DFT results

[DFT-PBE] Li₃AuS₂(010) surface [No. 72], 16.9 Å thick: electron affinity = 1.99 eV
[DFT-PBEsol] TaWTe₄ [No. 187], neutral interstitial W (Wᵢ), 24-atom cell, μi = μi(pure element) (remark: doubtful: it includes the strain energy of another functional's geometry): formation energy = 2.30 eV
[DFT (LDA)] TiSnSSe3 [Pm]: density of states within about 0.2 eV of the Fermi level = 0.288 states/eV per atom
[DFT (LDA)] potassium tetrachloropalladate (K₂PdCl₄) [No. 123], neutral Pd vacancy (V_Pd), biaxially strained by +0.75% in the (001) plane, supercell of 28 atoms, pure-element chemical potentials (remark: doubtful: it includes the strain energy of another functional's geometry): formation energy = 3.71 eV
[DFT-PBEsol] L12 MnNi₃(111) surface, 6.1 Å thick: net magnetic moment = 1.28 μB per atom
[PW91] MnBi₂Se₂Te₂ [No. 166], atomically thin sheet, 1 monolayer: largest spin moment on one atom = 4.454 μB
[DFT (LDA)] kesterite copper zinc germanium selenide, neutral Cu on the Ge site (Cu_Ge), 32-atom supercell: mean outward shift of the defect site's first shell of neighbours = -0.071 Å, largest shift of a host atom = 0.100 Å
[PBEsol+SOC] ruthenium (Ru), slab model of the (0001) surface, around 9 angstroms thick, outermost ruthenium swapped out for palladium: calculated band gap = 0.00 eV